DFT results

Q: What does r2SCAN+U shifted to the HSE06 gap give for monoclinic Cr1 O7 Rb1 V2 (#13)?
A: The refractive index at 589 nm (at 48° from c) is 2.11, the refractive index at 589 nm (at 36° from a) is 2.20 and the refractive index at 589 nm (along b) is 2.32.

Task: estimate the r2SCAN shifted to the HSE06 gap result for trigonal Ba1 I1 Lu1 O6 (#149).
Answer: refractive index at 589 nm (across c) 1.83 and refractive index at 589 nm (along c) 1.77

Q: What does r2SCAN shifted to the HSE06 gap give for orthorhombic Cl1 H3 Mg2 O3 (#62)?
A: The refractive index at 589 nm (along a) is 1.59, the refractive index at 589 nm (along b) is 1.58 and the refractive index at 589 nm (along c) is 1.59.

Q: What does r2SCAN+U+rVV10 shifted to the HSE06 gap give for hexagonal Br1 I1 Ni1 (#186)?
A: The refractive index at 589 nm (across c) is 2.44 and the refractive index at 589 nm (along c) is 2.31.

Task: estimate the r2SCAN shifted to the HSE06 gap result for rhombohedral Na1 O6 Pa1 Sc2 (#146).
Answer: refractive index at 589 nm (across c) 2.02 and refractive index at 589 nm (along c) 1.98

Task: estimate the r2SCAN+rVV10 shifted to the HSE06 gap result for triclinic C$_{26}$H$_{34}$Cl$_{2}$N$_{6}$O$_{4}$ (#2).
Answer: refractive index at 589 nm (at 25° from a) 1.55, refractive index at 589 nm (at 44° from c) 1.93 and refractive index at 589 nm (nearly perpendicular to the ac plane) 2.13

Q: What does r2SCAN+rVV10 shifted to the HSE06 gap give for rhombohedral Ac3 Ce1 Na4 S8 (#166)?
A: The refractive index at 589 nm (across c) is 2.10 and the refractive index at 589 nm (along c) is 2.01.

Q: What does r2SCAN shifted to the HSE06 gap give for hexagonal K3 O7 Si2 Sm1 (#193)?
A: The refractive index at 589 nm (across c) is 1.62 and the refractive index at 589 nm (along c) is 1.63.

Q: What does r2SCAN shifted to the HSE06 gap give for NaLi2LaP2 (P-3m1)?
A: The refractive index at 589 nm (across c) is 3.88 and the refractive index at 589 nm (along c) is 3.65.

Task: estimate the r2SCAN shifted to the HSE06 gap result for monoclinic As2 Ba1 Ga1 Li1 (#12).
Answer: refractive index at 589 nm (along b) 3.52, refractive index at 589 nm (nearly perpendicular to the bc plane) 3.55 and refractive index at 589 nm (at 7° from c) 3.80

Task: estimate the r2SCAN+rVV10 shifted to the HSE06 gap result for rhombohedral Cl6 Cs1 Cu2 Sb1 (#148).
Answer: refractive index at 589 nm (across c) 2.02 and refractive index at 589 nm (along c) 1.85

Q: What does r2SCAN+U shifted to the HSE06 gap give for CeMn2Ge4O12 (P4/nbm)?
A: The refractive index at 589 nm (across c) is 1.69 and the refractive index at 589 nm (along c) is 1.64.

Q: What does r2SCAN+rVV10 shifted to the HSE06 gap give for monoclinic Cs1 Sn1 Te3 Y1 (#11)?
A: The refractive index at 589 nm (along b) is 3.39, the refractive index at 589 nm (at 21° from c) is 2.88 and the refractive index at 589 nm (at 43° from a) is 3.11.

Q: What does r2SCAN+U+rVV10 shifted to the HSE06 gap give for monoclinic Br4 Cd1 Mn1 (#10)?
A: The refractive index at 589 nm (along a) is 1.99, the refractive index at 589 nm (along b) is 2.04 and the refractive index at 589 nm (along c) is 2.04.

Q: What does r2SCAN+rVV10 shifted to the HSE06 gap give for Rb2Ni3Se4 (Fmmm)?
A: The refractive index at 589 nm (along a) is 2.97, the refractive index at 589 nm (along b) is 2.99 and the refractive index at 589 nm (along c) is 3.06.

Q: What does r2SCAN shifted to the HSE06 gap give for orthorhombic Ir2 Nb1 Sb2 Y1 (#31)?
A: The refractive index at 589 nm (along a) is 5.02, the refractive index at 589 nm (along b) is 5.07 and the refractive index at 589 nm (along c) is 5.13.